monoclinic Hf<sub>5</sub>Se<sub>6</sub>Te<sub>4</sub> (Cm); DFT-LDA (remark: doubtful: it includes the strain energy of another functional's geometry); ΔE<sub>f</sub> -1.13 eV/atom